First-principles data

- tetragonal lead(IV) oxide (I4_1/amd): revTPSS density of states within about 0.4 eV of the Fermi level 0.745 states/eV per atom
- monoclinic ordered Na0.5Li1.5BF5 (C2/m), +1% (001) biaxial strain, out-of-plane dimension fixed: PET-OMat-S (machine-learned potential) (remark: without LO-TO splitting) top optical phonon 1048 cm⁻¹
- trigonal Cs2LiInCl6 (P-3m1), uniaxial strain ε = +1.5% along [1-100]: PET-OMat-S (machine-learned potential) energy relative to the unstrained cell 0.419 meV/atom, uniaxial stress, positive in tension 0.278 GPa
- orthorhombic Ta4W4CuRu (Cmmm): r²SCAN density of states within about 0.4 eV of the Fermi level 0.574 states/eV per atom, highest zone-centre vibration of the computed cell 211.7 cm⁻¹, energy of mixing from Ta2W2Ru and Ta2W2Cu in the I4/mmm structure 16.71 meV/atom
- trigonal ordered Cd0.5Hg0.5MnTe2 (P3m1): LDA (remark: not the ground state) volume 31.8 Å³ per atom
- VNi6Bi (P4/mmm): HISS volume 12.0 Å³ per atom
- trigonal Mn2FeHf3Sb6 (P-31m): mTASK density of states within about 0.4 eV of the Fermi level 0.286 states/eV per atom, spin polarisation near the Fermi level -12.57 %, largest spin moment on one atom 4.315 μB
- tetragonal YCu6Sb (P4/mmm): PBEsol volume 14.9 Å³ per atom
- tetragonal SrSnN (P4/nmm): HSE12s volume 20.8 Å³ per atom
- tetragonal Rb2NaZrOF5 (I4mm): PBEsol energy of formation -3.12 eV per atom
- tetragonal Ca2AuIn (P4/mmm): LDA (VWN) density of states within about 0.2 eV of the Fermi level 0.628 states/eV per atom
- tetragonal BaNiPF (P4/nmm), biaxially strained by +0.8% in the (001) plane: BEEF-vdW volume 19.5 Å³ per atom
- trigonal Ge6SSeTe4 (P3m1), biaxially strained by -3% in the (0001) plane: rVV10 (remark: without LO-TO splitting) top optical phonon 234 cm⁻¹
- hexagonal vanadium disilicide: LDA density of states within about 0.2 eV of the Fermi level 0.583 states/eV per atom
- Ru2AuAl3 (P4/mmm): PBEsol resistivity at 300 K 6.7 μΩ cm
- monoclinic Cd2HgSTe2 (Cm): Stillinger-Weber (force field) shear modulus (Hill average) 21.49 GPa, Young's modulus (Hill average) 56.02 GPa, Poisson's ratio (Hill average) 0.303, longitudinal speed of sound in a polycrystal 3.436 km/s, transverse speed of sound in a polycrystal 1.826 km/s, elastic Debye temperature 194.2 K